Calculations on amorphous Si53Y30Al17 oxide with r2SCAN+rVV10 (remark: a learned potential made the glass; this method failed its lab check; its conductivities tend to be low) yield an Allen–Feldman thermal conductivity κAF at T = 100 K of 0.409 W m-1 K-1, an Allen–Feldman thermal conductivity κAF at T = 150 K of 0.560 W m-1 K-1, an Allen–Feldman thermal conductivity κAF at T = 200 K of 0.664 W m-1 K-1, an Allen–Feldman thermal conductivity κAF at T = 250 K of 0.738 W m-1 K-1, an Allen–Feldman thermal conductivity κAF at T = 400 K of 0.866 W m-1 K-1 and an Allen–Feldman thermal conductivity κAF at T = 500 K of 0.912 W m-1 K-1.
With r2SCAN+rVV10, we obtain for glassy La0.35Sc0.26Ti0.23Zr0.16Ox (remark: a learned potential made the glass) a mean Z*_La of 4.27 e, a mean Z*_O of -2.54 e, a mean Z*_Sc of 3.79 e, a mean Z*_Ti of 4.47 e and a mean Z*_Zr of 4.98 e.